formula & system & functional & remark & result \\
\hline
bare RuAl(110) & C atom (in C10H9Ru; bonded to 2 C and Ru, and to Ru of the surface) of reacted RuCp2 (split into C10H9Ru (on Al and Ru) and H (on Ru)), coverage 1.00 per nm² & RPBE ΔSCF on r2SCAN+rVV10 geometries & its lab check passed, but had no case like this; other products may be lower & Fermi-referenced C 1s XPS binding energy calibrated to a single measured peak 284.46 eV \\
bare (0001)-oriented ruthenium surface & C atom (bonded to 3 F and C; C-F 1.33 to 1.37 Å, C-C 1.50 Å) of intact adsorbed hexafluoroacetylacetone (enol), coverage 0.99 per nm² & RPBE ΔSCF on r2SCAN+rVV10 geometries & not checked against measurements & core-level C 1s binding-energy shift (relative to C bonded to 3 F and C in gaseous Hhfac, 1.34, 1.34, 1.34 and 1.52 Å from its heavy neighbours, after adding the adsorbate-free surface's work function) -2.46 eV \\
reaction AlH3(N(CH3)3)* → AlH3* + N(CH3)3* on Mo(110) precovered with 10.7 F per nm² & 1.12 nm² cell & RPBE//rev-vdW-DF2 & the layer has a lower arrangement that the search missed; the barrier may be too high, as the path starts above the reactants' lowest state; the layer rearranges into a higher form than its reference, and a lower one may exist; the clean surface was searched harder than the layer; only an estimate, as no saddle converged & ΔΔE_TS (covered − clean, each vs. gas phase) 0.70 eV \\
unsupported 2-cation-layer slab model of the rutile (P42/mnm) GeO2 (110) surface & bare & LDA on r2SCAN+rVV10 geometries & not checked against measurements & specific surface energy (mean of both faces) 1.10 J/m²; energy with the rutile-structured bulk (P42/mnm) taken as zero 612.4 meV per cation; abs(E_vac(top face) − E_vac(bottom face)) 0.00 eV \\
P21/c-phase ZrO2 doped with calcium (3.12% of cations), with oxygen vacancies on 1.56% of oxygen sites for charge compensation and on another 1.56% without compensation & stress-free, one quasi-random Zr31CaO62 cell & r2SCAN+rVV10 & - & effective coordination number of calcium 5.9; mean interatomic distance from Ca to its bonded neighbors 2.274 Å; effective coordination number of zirconium 6.5; mean interatomic distance from Zr to its bonded neighbors 2.138 Å; effective coordination number of oxygen 3.4; mean interatomic distance from O to its bonded neighbors 2.141 Å \\
amorphous SiO2 with 4.1 OH per nm² & pentakis(dimethylamido)tantalum adsorbed on a full inhibitor layer of acetic acid (bound by AcOH + OH* → C2H3O2* + H2O; 3.4 per nm²), less one molecule per cell,, 1.45 nm² cell, gas at 10 Pa & transition-state theory on rev-vdW-DF2//r2SCAN+rVV10 & not checked against measurements; one patch of a glass that a learned potential made; the slab has a lower form; with estimated vibrations & log10 of the equilibrium fractional coverage of the molecular (non-dissociated) precursor state at 250 °C, ignoring its reactions -9.7 \\
rupture of the silicon–silicon bond in a SiH2(SiH3)-SiH3 cluster representing silicon by HO2⁻ in aqueous medium without loss of the oxygen–oxygen bond & 3 further explicit waters, etchant at 1 mol/L, associative path & ωB97M-V/SMD//B3LYP-D4 & this method missed its lab check; in ωB97M-V/SMD it lies below a neighboring minimum, so is no barrier from that side & Gibbs free energy change at 25 °C from the isolated reactants to the third transition state (transfer of hydrogen) 51.3 kJ/mol \\
Ta((CH3)3CN)(HN(CH3)2)(N(CH3)2)2(NH2) adsorbed on N-terminated ε-TaN(10-11) & - & optB88-vdW//rev-vdW-DF2 & the same calculation in rev-vdW-DF2 missed its lab check & ΔE_form (ref. Ta(s), CH4(g), NH3(g), H2(g)) 2.33 eV \\